When BaCa (P3̄m1, No. 164) is calculated with GGA-PBEsol, the ρ_calc is 3.046 g/cm³, the average nearest-neighbour interatomic distance is 3.989 Å, the a-axis length is 4.079 Å, the length of lattice vector c is 13.42 Å and the mean distance between the calcium site and the 12 closest atoms is 4.040 Å.
We ran r²SCAN on Ga₂MgSc (P4/mmm, No. 123) and found that its ρ_calc is 4.830 g/cm³, its average nearest-neighbour interatomic distance is 2.918 Å, its a-axis length is 4.219 Å, its length of lattice vector c is 4.032 Å and its mean distance between the gallium site and the 12 closest atoms is 2.940 Å.
We ran HSE on In3Ga2Al2N7 (I-4m2) and found that its ρ_calc is 5.947 g/cm³, its average nearest-neighbour interatomic distance is 1.992 Å, its a-axis length is 3.292 Å, its length of lattice vector c is 32.78 Å and its mean distance between the nitrogen site and the 4 closest atoms is 2.024 Å.
When Ag₂C₃Cs₂Si (Pmm2, No. 25) is calculated with r²SCAN, the ρ_calc is 3.348 g/cm³, the average nearest-neighbour interatomic distance is 2.103 Å, the a-axis length is 5.286 Å, the lattice parameter b is 8.576 Å, the length of lattice vector c is 5.970 Å and the average nearest-neighbor distance for carbon atoms is 1.378 Å.